r2SCAN+rVV10 gives the band of the N-C stretch of CH2 bonded to C and N (mixed with the C-C stretch of CH3 bonded to C; the lower in wavenumber of 2 such; 2 modes per cell) at the reacting site after the step Hf(NEtMe)4 → Hf(NEtMe)3* + NEtMe* on clean (100) face of silicon with p(2×2)-ordered buckled dimers (1.2 nm² cell) (remark: the product may have lower forms) an ω_harm (intensity-weighted mean) of 856 1/cm and a harmonic band position after H → D exchange of 728 1/cm.
rev-vdW-DF2 gives the band of the antisymmetric N-H stretch of NH2 bonded to Si (one mode per cell) at the reacting site after the step Ru(dmbd)(CO)3 → Ru(dmbd)(CO)2* + CO (dmbd = 2,3-dimethylbutadiene) on (0001) face of beta-Si₃N₄ carrying 6.0 NH₂ sites and 6.0 NH sites per nm² (1.5 nm² cell) (remark: such values missed their lab check in r2SCAN+rVV10; the product may have lower forms) a harmonic frequency ω of 3454 1/cm.
r²SCAN gives the H-O pair (Hᵢ–O_N) in hexagonal boron nitride (at the measured lattice, charge +1, Cs symmetry, local vibrational mode: the only one, mainly a stretch of B-H) a harmonic frequency ω of 1673 1/cm and an ω_harm (96-site cell, 1 k-point) of 1652 1/cm.
r2SCAN+rVV10 predicts that the band of the bend of OH bonded to two Al (mixed with the rock of CH3 bonded to Si; the lower in wavenumber of 2 such; 3 modes per cell) at the reacting site before the step O-SiMe3* + ZnEt2 → O-ZnEt* + SiMe3Et (earlier: SiMe3(NMe2) binds at O-H and loses NMe2 as HNMe2) on hydroxylated α-Al2O3(0001), with 15.3 bridging OH per nm² (1.4 nm² cell) (remark: such values missed their lab check in r2SCAN+rVV10) has an ω_harm (intensity-weighted mean) of 829 1/cm.
rev-vdW-DF2 predicts that the band of the bend of OH bonded to Ga and In (one mode per cell) at the reacting site after the step O-H* + O-SiMe2(NMe2)* → (O)2SiMe2* + HNMe2 (earlier: SiMe2(NMe2)2 binds at O-H and loses NMe2 as HNMe2) on amorphous InGaZnO₄ with a surface OH density of 6.9 nm⁻² (1.2 nm² cell) (remark: such values missed their lab check in r2SCAN+rVV10; one small patch, and a learned potential made the glass; the product may have lower forms) has a harmonic frequency ω of 957 1/cm.
r2SCAN+rVV10 predicts that a gain peak (mostly the scissor of NH2 bonded to Ga) in the infrared difference spectrum (after less before, reacting groups only, field normal to the surface, 20 cm-1 line width) of the step N-H* + HfCl4 → N-HfCl3* + HCl on GaN(10-10) fully covered with Ga–NH₂ and N–H groups (one adsorbate per top-layer Ga or N) (1.0 nm² cell) (remark: the product may have lower forms) has a harmonic frequency ω of 1599 1/cm.
rev-vdW-DF2 gives the band of the antisymmetric C-H stretch of CH2 bonded to C and Rh (one mode per cell) at the reacting site after the step ZnEt2 → ZnEt* + Et* on adsorbate-free Rh(111) (1.0 nm² cell) (remark: such values missed their lab check in r2SCAN+rVV10; the product may have lower forms) a harmonic frequency ω of 2971 1/cm.
rev-vdW-DF2 gives the band of the O-H stretch of weakly hydrogen-bonded OH bonded to Hf (one mode per cell) at the reacting site after the step O-Hf(C5H5)(NMe2)(OH)* + H2O → O-Hf(C5H5)(OH)2* + HNMe2 (earlier: HfCp(NMe2)3 binds at O-H and loses NMe2 as HNMe2, then H2O replaces the grafted group's NMe2 with OH, releasing HNMe2) on α-cristobalite SiO2(101) with 4.9 single silanols per nm² (1.6 nm² cell) (remark: such values missed their lab check in r2SCAN+rVV10; the product may have lower forms) a harmonic frequency ω of 3581 1/cm.